At the r²SCAN level, TaWTcC2N [Pmm2] shows a mass density of 13.42 g/cm^3, an energy relative to competing phases of 77 meV/atom, an atomization energy per atom of 7.49 eV atom⁻¹ and a DOS at the Fermi level of 0.24 per eV per atom. According to HSE, LiHfSnP3 [P-3m1] has a computed band gap of 0.0 eV.